compound; space group; functional; remark; result
Zr3Al2N; P4132; r²SCANh; the magnetic order is undecided; net magnetization 0.10 μB per atom
YCo2Si2; I4/mmm; DFT-r2SCAN; -; G 109 GPa
Mo3Te4(10-11) slab; R-3; RPBE; -; electron work function 4.84 eV
zircon-type LuVO4; I41/amd; DFT-r2SCAN; -; net magnetization 0.00 μB per atom
Ti3ZrN; Pm-3m; DFT-r2SCAN; -; volume 15.2 Å3/atom
CsAsSe3; P21; G0W0 with spin-orbit coupling; -; theoretical VBM–CBM gap 2.42 eV
BeSr2O3; Cmce; r²SCAN, for its lowest face; -; "surface formation energy per unit area 0.71 J m⁻²; ionization potential of the surface 3.16 eV"
CuTiHf(001) slab; P4/nmm; DFT-r2SCAN; -; "adsorption energy E_ads of H at the r2SCAN level -0.94 eV; adsorption energy E_ads of S at the r2SCAN level -4.51 eV; r2SCAN adsorption energy of H relative to that of S 3.57 eV"
GdSbBr6; C2; r²SCAN+rVV10; -; "G 6 GPa; elastic modulus 16 GPa"
CoPrSi; P4/nmm; DFT-r2SCAN; -; "degree of elongation of the equilibrium particle shape 1; flatness of the equilibrium crystal shape 2.842; largest {hkl} Wulff area fraction 56 %; surface energy weighted by Wulff facet area fractions 0.87 J m⁻²; formation energy of a 5 nm nanoparticle -0.462 eV/atom; ECS sphericity 0.76"
CuMnZr4(310) slab; P4/mcc; DFT-r2SCAN; -; surface energy 1.94 J m⁻²
LaSbS3; P21/c; DFT-HSE06; -; "theoretical direct band gap 2.65 eV; bandgap calculated with spin–orbit coupling (SOC) 2.37 eV"